With hybrid DFT (HSE06), we obtain for a complex of a Ta substitutional on Hf and a Zr substitutional on Hf in HfO2 (No. 29) (spin-1 center in the -1 charge state, symmetry close to C1) (remark: the electron may be partly the host's own) a spin population summed over all Hf atoms of 0.14 electrons, a spin population summed over all O atoms of 0.51 electrons, a spin population summed over all Ta atoms of 1.31 electrons and a spin population summed over all Zr atoms of 0.05 electrons.